Calculated properties

Ge(100)-(2×1), with one OH and one H on each dimer, and every OH on the same side of the row, C atom (in C2H5Zn; bonded to 3 H and C) of reacted ZnEt2 (split into C2H6OZn (with OH from the slab, on O) and C2H5 (on Ge)), coverage 0.78 per nm² by HSE06 ΔSCF on r2SCAN+rVV10 geometries (remark: not checked against measurements; other products may be lower) => core-level C 1s binding-energy shift (relative to C bonded to 3 H and C in gaseous ZnEt2) -1.31 eV
4H-SiC(1-100)/SiO₂ interface structure, C atom (bonded to 1 C at 1.66 Å and 3 Si at 1.88 to 1.94 Å; bonded to the added C; 1.3 Å into the 4H-SiC from the interface) at C on Si's site (charge 0; 2.0 Å into the 4H-SiC from the interface) in a stack by r2SCAN ΔSCF on HSE06 geometries (remark: atoms' shifts narrowly missed their lab check; one small model of the interface) => core-level C 1s binding-energy shift (relative to the mean line inside the 4H-SiC without the defect) 0.70 eV
bare W(110), C atom (bonded to 3 H and C; one of 4 alike) of intact adsorbed Hf(NEtMe)4, coverage 0.67 per nm² by RPBE ΔSCF on r2SCAN+rVV10 geometries (remark: not checked against measurements; the hole is probably overscreened in this small cell; a charge-transfer final state, so the main line may lie higher) => core-level C 1s binding-energy shift (relative to C bonded to 3 H and C in gaseous Hf(NEtMe)4, after adding the adsorbate-free surface's work function) 0.01 eV
clean 4H-SiC(11-20) surface, C atom (in CH3; bonded to 3 H, and to Si of the surface) of reacted SiMe3(NMe2) (split into C4H12NSi (on C and Si) and CH3 (on Si)), surface concentration Γ = 0.93 nm⁻² by r2SCAN ΔSCF on r2SCAN+rVV10 geometries (remark: not checked against measurements; other products may be lower) => core-level C 1s binding-energy shift (relative to C bonded to 3 H and Si in gaseous SiMe3(NMe2)) -0.87 eV, initial-state part of the C 1s shift (relative to C bonded to 3 H and Si in gaseous SiMe3(NMe2)) 0.89 eV, final-state (screening) part of the C 1s shift (relative to C bonded to 3 H and Si in gaseous SiMe3(NMe2)) -1.76 eV